CmH2Cl (P-3m1) by r²SCAN+rVV10 shifted to the HSE06 gap => refractive index at 589 nm (across c) 2.35, refractive index at 589 nm (along c) 2.17
rubidium gallium chloride (RbGa3Cl8) (C2/m) by r²SCAN+rVV10 shifted to the HSE06 gap => refractive index at 589 nm (along b) 1.73, refractive index at 589 nm (at 28° from a) 1.73, refractive index at 589 nm (at 32° from c) 1.77
Cm2GeCl2 (P-3m1) by r²SCAN+rVV10 shifted to the HSE06 gap => refractive index at 589 nm (across c) 2.11, refractive index at 589 nm (along c) 3.48
CeMn2I8 (C2/m) by r²SCAN+U+rVV10 shifted to the HSE06 gap => refractive index at 589 nm (along b) 2.17, refractive index at 589 nm (at 37° from a) 2.35, refractive index at 589 nm (at 12° from c) 2.54